| Formula | System | Method | Remark | Result |
|---|---|---|---|---|
| the bcc W(110) / 7 atomic planes of N-terminated rock-salt TaN(111) / bcc W(110) junction | listed from the bottom up, matched at 6:5:6 surface cells, strained by up to 1.3%, each crystal's close-packed rows turned from the last one's by 19° then 19° | RPBE | the same calculation in r2SCAN missed its lab check; an idealized interface; a lower structure may exist | work of adhesion between the TaN and the upper W 1.87 J m-2 |
| CF3COOH adsorbed on bare anatase TiO2(101) | coverage 0.86 per nm², intact | RPBE-D3//r2SCAN+rVV10 | not checked against measurements | adsorbate binding energy Eb (more negative = stronger binding) -0.91 eV |
| clean Si(001)-2×1 | band of the Si-H stretch of SiH bonded to two Cl and Ge (one mode per cell) at the reacting site after the step SiH2Cl2(g) → SiHCl2* + H* (at neighbouring atoms of two dimers in one row (bare Ge and bare Ge)), 2.4 nm² cell | r2SCAN+rVV10 | not checked against measurements; this method's intensities are noisy on Si and Ge, and weak ones by twofold or more; the product may have lower forms | IR intensity per cell from the dynamic dipole normal to the surface 12 km/mol |
| amorphous Al2O3 with 7.2 OH per nm², carrying the product of O-H* + Mo(NtBu)2(NMe2)2 → O-Mo(NtBu)2(NMe2)* + HNMe2 | H2 adsorbed, 2.22 nm² cell | transition-state theory on r2SCAN+rVV10 | not checked against measurements; one patch of a glass that a learned potential made; the precursor's own reaction is doubtful; the slab has a lower form | log10 of the molecular desorption rate constant in s⁻¹ at 350 °C 13.0; log10 of the molecular desorption rate constant in s⁻¹ at 450 °C 13.0 |